Holes in Sr3Ta2O8 (R-3m, No. 166) was studied in r2SCAN + SOC, where its Seebeck coefficient (1e+18 cm⁻³ doping, 300 K) equals 772 μV K⁻¹, its Seebeck coefficient (1e+19 cm⁻³ doping, 300 K) equals 574 μV K⁻¹, its Seebeck coefficient (1e+20 cm⁻³ doping, 300 K) equals 375 μV K⁻¹ and its Seebeck coefficient (1e+21 cm⁻³ doping, 300 K) equals 179 μV K⁻¹.
Within r2SCAN+rVV10, monoclinic MnSb2S4 (C2/m) is found to have a F_vib(50 K) of 31 meV atom⁻¹, a F_vib(100 K) of 27 meV atom⁻¹, a F_vib(200 K) of 7 meV atom⁻¹, a F_vib(298 K) of -24 meV atom⁻¹, a F_vib(600 K) of -161 meV atom⁻¹ and a F_vib(1000 K) of -402 meV atom⁻¹.
tetragonal Pr2NiO4 (I4/mmm, No. 139) was studied in HSE06, where its high-frequency relative permittivity equals 4.67, its refr. index equals 2.16, its birefringence equals 0.100, its normal-incidence reflectivity from ε∞ equals 0.135 and its electronic polarizability volume equals 12.1 Å³ per formula unit.
Electrons in SrGaAs (Pnma, No. 62) was studied in r2SCAN + SOC (remark: The undoped crystal's own electrons and holes change the coefficient by 10 μV/K or more up to 10²⁰ per cm³ at 300 K, up to 10²⁰ at 600 K and up to 10²⁰ at 900 K, and the second set's often at heavier doping and lower temperature too. Those values, of which some even have their sign reversed, hang on the overlap, and on giving electrons and holes the same relaxation time. r2SCAN can close a real gap. HSE06 gives these bands no gap), where its Seebeck coefficient (1e+18 cm⁻³ doping, 900 K) equals 6 μV K⁻¹, its Seebeck coefficient (1e+19 cm⁻³ doping, 900 K) equals 3 μV K⁻¹, its Seebeck coefficient (1e+20 cm⁻³ doping, 900 K) equals -28 μV K⁻¹ and its Seebeck coefficient (1e+21 cm⁻³ doping, 900 K) equals -90 μV K⁻¹.